Computed values

bixbyite In2O3 [Ia-3], Tc on In's site, charge +3, spin 1/2, on the In site with 6 O at a mean 2.19 Å, about C2 symmetry, nucleus: In with 6 O at 2.10 to 2.34 Å, 3.4 Å from the atom with the most spin, mean of 2 alike / PBEsol on HSE06 geometries (remark: the isotropic part lacks core polarization) / A_iso(¹¹⁵In) 184 MHz / axial component of the ¹¹⁵In hyperfine tensor, (A∥ − a_iso)/2 6.77 MHz
In-Ga-Zn oxide (amorphous, 1:1:2 metal atomic ratio), O atom (bonded to 1 In and 2 Ga at 1.88 to 2.16 Å), defect-free, melt-quenched sample 8 / r2SCAN (remark: such values missed their lab check; a learned potential made the glass) / ¹⁷O NMR quadrupolar coupling parameter C_Q 6.50 MHz / asymmetry parameter η of the electric field gradient tensor 0.55
zinc blende gallium(III) antimonide, Te-on-Sb substitution neighboring a Be-on-Ga substitution (Te_{Sb}–Be_{Ga}), charge 0, C3v symmetry, local vibrational mode: the highest of 2, 2-fold degenerate / PBEsol at r2SCAN's lattice / harmonic mode frequency ω (64-site supercell, Brillouin zone sampled at one point) 451 cm⁻¹
InGaZnO4 glass, reaction Ga-O + H2O → Ga-OH + H-O of one molecule with one Ga-O bond, one typical bond, r(Ga–O) = 1.84 Å, CN(attacked Ga) = 4 O, CN(leaving O) = 2 Ga + 1 Zn, θ at O = 118°, 122° relative to the bond / transition-state theory on r2SCAN+rVV10 (remark: not checked against measurements; a learned potential made the glass; other bonds change too; includes the molecule's move from another atom, where it may react more easily; the attacked bond doesn't fully break; no tunnelling or back reaction) / log₁₀(k0/s⁻¹) at 25 °C, with the zero-point term absorbed into the prefactor k0 14.6 / log₁₀(k0/s⁻¹) at 400 °C, with the zero-point term absorbed into the prefactor k0 13.7 / log₁₀(k0/s⁻¹) at 900 °C, with the zero-point term absorbed into the prefactor k0 13.5
SnSSe(S-Sn-Se)/HfSe2 in AbC AbC stacking, SnSSe on top and its atoms listed from the bottom, stacking order: bottom → top, anions: uppercase, in-plane lattices: strained to match / optB86b-vdW (remark: not checked against measurements; sensitive to the choice of valence shells) / interlayer spacing d (between the facing atomic planes) 2.929 Å
Si(001)-(2×1) surface terminated with hydrogen except at the reaction site, band of the antisymmetric Si-H stretch of SiH3 bonded to Ge (2 modes per cell) at the reacting site after the step SiH3CH3(g) → SiH3* + CH3* (at the two atoms of one dimer (bare Si and bare Ge)), slab model with a cell area of 2.4 nm² / r2SCAN+rVV10 (remark: not checked against measurements; the product may have lower forms) / IR intensity per cell with the field normal to the surface 1.1 km/mol
WC [P-6m2], interstitial Ar, another low site, Ar takes a site of C and pushes that atom out, Ar next to 6 W and 3 C, host C displaced off the lattice sites, 0.43 Å from the nearest ideal C site / r2SCAN / d_min(Ar-W) 2.16 Å / d_min(Ar-C) 2.31 Å
zinc blende boron monoarsenide, Mo interstitial (Mo_{i}), charge-neutral / PBEsol (partly with r2SCAN force constants) + T-matrix and Boltzmann transport (remark: the same calculation in r2SCAN missed its lab check; from a small supercell, whose images affect the defect strongly; the force constants are rough) / κ_lat(300 K) at a defect concentration of 1×10¹⁷ cm⁻³ 1200 W/mK / phononic thermal conductivity at 300 K with 1 × 10¹⁸ defects per cubic centimeter 888 W/mK / kL (300 K, defect conc. 1e19 cm⁻³) 314 W/mK / 300 K lattice thermal conductivity at a defect density of 1E20 cm-3 90.8 W/mK
Mg3CdTe4 [P-43m], Li on Cd's site, an ordered alloy / r2SCAN+rVV10 / no. of unpaired electrons for defect charge 0 1 / no. of unpaired electrons for defect charge -1 0.0
Si3H8* → SiH3SiHSiH3* + H* on a CoSi(100) slab (Co/Si-terminated) with a preadsorbed Cp coverage of 1.9 nm⁻², periodic surface cell of 1.56 square nanometres / RPBE//rev-vdW-DF2 / reverse activation barrier from the separately adsorbed products 0.75 eV / transition-state energy relative to the gas-phase reactant -1.12 eV
Cu (copper) [Fm-3m], decohesion at a (111) layer of tin atoms substituting for copper, 18.09 Sn atoms/nm² (1 per primitive in-plane cell), charge-neutral supercell, cleaved between atomic layers 2.06 Å apart / RPBE on rescaled r2SCAN geometries (remark: not checked against measurements) / relaxed cleavage energy (sum over both faces) 0.811 J m-2
ZrC (zirconium monocarbide) [Fm-3m], Fe diffusion via vacancies, Zr sublattice, paired with V_Zr, rich limits at the elemental references or the onset of spontaneous vacancy formation, other compounds not considered / RPBE on r2SCAN geometries (remark: the same calculation in r2SCAN missed its lab check; a lower path may be missing; diffusion in real samples may be far faster) / Q with thermal equilibrium vacancies (Zr-rich limit) 8.58 eV / Q with thermal equilibrium vacancies (C-rich limit) 7.71 eV